At the r2SCAN0+SOC level, SnGe2Si5 in Pmm2 shows a calculated band gap of 1.51 eV. At the GGA-PBEsol level, GaMg₂NaO₄ in No. 121 shows a shear modulus (Hill average) of 31.79 GPa, a Young's modulus (Hill average) of 85.80 GPa, an elastic constant C11 of 166.8 GPa, an elastic constant C12 of 81.82 GPa and an elastic constant C13 of 96.29 GPa.